Calculated properties

According to HSE06, Al on Si's site next to interstitial K in α-quartz SiO2 (P3221) (charge +1, spin 1/2, about C1 symmetry, nucleus: K with 8 O at 2.42 to 3.09 Å, part of the defect, 3.24 Å from the atom with the most spin) (remark: HSE06, which gave the structure, may spread the hole too far; the isotropic part lacks core polarization) has a Fermi contact hyperfine coupling of ³⁹K of -0.25 MHz and a b for ³⁹K (A∥ = a + 2b) of 0.05 MHz.